DFT results

Crystal	Symmetry	Case	Method	Longitudinal modulus, as AMSET was given it [GPa]
Mo1 S1 Se1	P6̄m2	temperature: 300, bands: hse06, carriers: holes, doping: 19	strained cells' stresses (r2SCAN+rVV10)	104
In1 Sc1 Se2	R3̄m	temperature: 600, bands: hse06, carriers: electrons, doping: 19	strained cells' stresses (r2SCAN+rVV10)	86
Ag1 Al1 Te2	P4̄m2	temperature: 300, carriers: holes, doping: 19	strained cells' stresses (r2SCAN+rVV10)	72
H1 I2 Sc1	R3m	temperature: 300, carriers: holes, doping: 19	strained cells' stresses (r2SCAN+D4)	46
CaCd2Sb2	P-3m1	-	strained cells' stresses (r2SCAN+rVV10)	78
K2 P1 Rb1	Fm3̄m	temperature: 600, carriers: holes, doping: 21	strained cells' stresses (r2SCAN+rVV10)	34
H1 S1 Y1	P6̄m2	temperature: 300, bands: hse06, carriers: holes, doping: 19	strained cells' stresses (r2SCAN)	196
Ag1 Te2 Y1	P3̄m1	temperature: 300, carriers: holes, doping: 19	strained cells' stresses (r2SCAN+rVV10)	82
H4 Li2 Mg1	Cmmm	temperature: 600, bands: hse06, carriers: holes, doping: 21	strained cells' stresses (r2SCAN)	63
Ho1 K1 S2	R3̄m	temperature: 300, carriers: holes, doping: 19	strained cells' stresses (PBEsol)	89
Bi2 S3	P6₃mc	temperature: 300, bands: hse06, carriers: electrons, doping: 19	strained cells' stresses (r2SCAN+D4)	59
Al2 As4 Zn1	P2₁	temperature: 300, bands: hse06, carriers: holes, doping: 19	strained cells' stresses (r2SCAN)	116
Au3 K3 P2	R3̄m	temperature: 600, carriers: holes, doping: 19	strained cells' stresses (r2SCAN+rVV10)	45
Al1 N2 P1	Cc	temperature: 300, bands: hse06, carriers: holes, doping: 19	strained cells' stresses (r2SCAN)	257
BeO	Pbca	temperature: 300, bands: hse06, carriers: holes, doping: 19	strained cells' stresses (r2SCAN)	401
Cd4ZnTe5	I-4	temperature: 300, bands: hse06, carriers: electrons, doping: 19	strained cells' stresses (r2SCAN+rVV10)	65